{"compound": "(100)-oriented Ag1 Mg1 Sn2 Sr1 surface", "space_group": "I-4m2", "system": "9.2 Å thick film", "method": "BEEF-vdW", "remark": "doubtful: it includes the strain energy of another functional's geometry", "surface energy [J/m²]": 0.75}